DFT results

Crystal & System & Theory & Remark & Defect formation energy at the boundary minus that of the same defect in bulk CoSi$_{2}$ [eV] \\
\hline
diffusion of the pair of substitutional S and a vacancy on Co sites along the coincidence interface of Si-terminated CoSi2(111) with β-Si3N4(0001) & matched at 4:1 surface cells, rotated by 0°, Si3N4 strained by -1.2% and -1.2% & r2SCAN & this method missed its lab check; an idealized interface; may depend on the cell's width; depends on the coverage, as the cell is narrow & -0.81 \\